cubic Cu$_{3}$WO$_{6}$ (space group #205); r²SCAN; rms vibrational amplitude of copper along a single axis at T = 0 K: 0.047 angstrom; rms vibrational amplitude of tungsten along a single axis at T = 0 K: 0.028 angstrom; rms vibrational amplitude of oxygen along a single axis at T = 0 K: 0.055 angstrom